Calculated properties

At the r²SCAN + SOC level, CTAS (Al₃Ca₃O₁₄Si₂Ta) shows a VB spin splitting of 11 meV and a conduction band spin-splitting energy of 1 meV.

At the DFT (r2SCAN) level, rhombohedral Ag₃Ca₄Si in #166 shows a C11 of 81.4 GPa, a C12 of 28.3 GPa, a C13 of 22.6 GPa, a C33 of 80.5 GPa, a C44 of 21.5 GPa and a C14 of -5.1 GPa.

According to DFT (r2SCAN), tetragonal FeMn₂Ta₃ in #123 has a Ta 5d PDOS at EF (states/eV/Ta atom) of 0.45, a Mn 3d PDOS at EF (states/eV/Mn atom) of 0.39 and a Fe 3d PDOS at EF (states/eV/Fe atom) of 0.82.

According to DFT (r2SCAN), tetragonal Au₂BaGe₂ in #139 has an atomic volume of 23 A^3/atom.

According to DFT (r2SCAN), Ag4In in Fdd2 has an atomic volume of 18 A^3/atom.

According to DFT (r2SCAN), tetragonal NiTi₄Zn in #123 has an absorption cross section per unit volume of a small sphere in water from 400 to 700 nm of 15 μm²/μm³ and an absorption cross section per unit volume of a small sphere in water from 700 to 1350 nm of 4.2 μm²/μm³.

At the DFT (r2SCAN) level, hexagonal CuGa₂GeY₂ in #187 shows a ρλ along the worst axis of 41.6 ×10⁻¹⁶ Ω m².

At the r²SCAN+rVV10 level, monoclinic Ba₂Bi₄Mg₂Y in #12 shows a Ba 5d PDOS at EF (states/eV/Ba atom) of 0.053, an Y 4d PDOS at EF (states/eV/Y atom) of 0.19, a Bi 6s PDOS at EF (states/eV/Bi atom) of 0.006 and a Bi 6p PDOS at EF (states/eV/Bi atom) of 0.18.

According to DFT (r2SCAN), tetragonal O₄SeSr in #88 has a Se–O nearest-neighbor distance of 1.65 Å and a Sr–O nearest-neighbor distance of 2.60 Å.

According to DFT (r2SCAN), CdGa₂O₄ spinel has an EFG Vzz (Cd) of 0.00 ×10²¹ V/m², an EFG Vzz (Ga) of -3.84 ×10²¹ V/m², a Ga quadrupolar asymmetry parameter ηQ of 0.00, an absolute value of the nuclear quadrupole coupling constant of gallium of 15.9 MHz, a Ga NQR frequency ν_NQR (highest line) of 7.93 MHz and an EFG Vzz (O) of -0.96 ×10²¹ V/m².

According to DFT (r2SCAN), RhIr in C2/m has an atomic volume of 14 A^3/atom.

At the DFT (r2SCAN) level, cubic Pt₄SnSr in #216 shows a Sr 4d PDOS at EF (states/eV/Sr atom) of 0.17, a Pt 5d PDOS at EF (states/eV/Pt atom) of 0.48, a Sn 5s PDOS at EF (states/eV/Sn atom) of 0.019 and a Sn 5p PDOS at EF (states/eV/Sn atom) of 0.68.

According to DFT (r2SCAN), cubic Cu₂GaTi in #225 has a Cu 3d PDOS at EF (states/eV/Cu atom) of 0.090, a Ti 3d PDOS at EF (states/eV/Ti atom) of 1.05, a Ga 4s PDOS at EF (states/eV/Ga atom) of 0.008 and a Ga 4p PDOS at EF (states/eV/Ga atom) of 0.16.

At the DFT (r2SCAN) level, tetragonal Au₃Ca₄Ge in #139 shows a 450 nm reflectance of 41 %, a 550 nm reflectance of 69 %, a 633 nm reflectance of 75 % and a 650 nm reflectance of 76 %.

According to DFT (r2SCAN), Cr2FeIr in Pmmm has a dNN(Cr–Cr) of 2.60 Å and a Fe–Ir nearest-neighbor distance of 2.60 Å.

At the r²SCAN shifted to the HSE06 gap level, rhombohedral Au₃S₃Sb in #161 shows an ordinary index no at 589 nm (E ⊥ c) of 3.61 and an index of refraction along c at a wavelength of 589 nm of 3.50.